Computed values

Within CCSD(T)//ωB97X-D3(BJ), the gas-phase dissociative electron attachment e⁻ + SeCl(OEt) → SeCl + OEt⁻ (remark: not checked against measurements) is found to have a thermodynamic threshold energy at 0 K of 0.76 eV.

the reaction BrNO(g) + e⁻ → NO(g) + Br⁻(g) was studied in B2GP-PLYP-D3(BJ)//ωB97X-D3(BJ) (remark: not checked against measurements), where its thermodynamic threshold energy at 0 K equals -2.18 eV.

electron attachment to an isolated Co(CO)(NO) molecule with dissociation into neutral Co(CO) and the NO⁻ anion was studied in r2SCAN-D4//ωB97X-D3(BJ) (remark: not checked against measurements), where its thermodynamic threshold energy at 0 K equals 2.31 eV.

electron-impact ion-pair formation from gas-phase AuCl(PH<sub>3</sub>) giving Au(PH<sub>3</sub>)⁺ and Cl⁻ was studied in PBE0-D3(BJ)//ωB97X-D3(BJ) (remark: not checked against measurements), where its thermodynamic threshold energy at 0 K equals 7.47 eV.

Within CCSD(T)//ωB97X-D3(BJ), the process GaH<sub>2</sub>F(g) + e⁻ → GaHF(g) + H⁺(g) + 2e⁻ (remark: not checked against measurements) is found to have a thermodynamic threshold energy at 0 K of 16.98 eV.

the gas-phase dissociative electron attachment e⁻ + GaH2(NMe2) → GaH2⁻ + NMe2 was studied in B2GP-PLYP-D3(BJ)//ωB97X-D3(BJ) (remark: not checked against measurements), where its thermodynamic threshold energy at 0 K equals 2.45 eV.

the gas-phase dissociative electron attachment e⁻ + ZrClBr → ZrBr⁻ + Cl was studied in r2SCAN-D4//ωB97X-D3(BJ) (remark: not checked against measurements), where its thermodynamic threshold energy at 0 K equals 4.34 eV.

Within ωB97M-V//ωB97X-D3(BJ), the gas-phase dissociative electron attachment e⁻ + GaCl(NMe2)2 → GaCl(NMe2)⁻ + NMe2 (remark: not checked against measurements) is found to have a thermodynamic threshold energy at 0 K of 0.69 eV.

the Co(NO)(N2)⁻ + CO⁺ ion-pair channel of gas-phase Co(CO)(NO)(N2) under electron impact was studied in PBE0-D3(BJ)//ωB97X-D3(BJ) (remark: not checked against measurements), where its thermodynamic threshold energy at 0 K equals 14.16 eV.

the gas-phase dissociative electron attachment e⁻ + LaCl3(NCMe) → LaCl3⁻ + MeCN (NCMe: acetonitrile) was studied in r2SCAN-D4//ωB97X-D3(BJ) (remark: not checked against measurements), where its thermodynamic threshold energy at 0 K equals -0.37 eV.

Within B2GP-PLYP-D3(BJ)//ωB97X-D3(BJ), the reaction VOCl<sub>2</sub>(g) + e⁻ → VCl<sub>2</sub>(g) + O⁻(g) (remark: not checked against measurements) is found to have a thermodynamic threshold energy at 0 K of 4.79 eV.

dissociative ionization of gas-phase SiH<sub>2</sub>FI by electron impact to give SiH<sub>2</sub>F⁺ + I + 2e⁻ was studied in B2GP-PLYP-D3(BJ)//ωB97X-D3(BJ) (remark: not checked against measurements), where its thermodynamic threshold energy at 0 K equals 11.28 eV.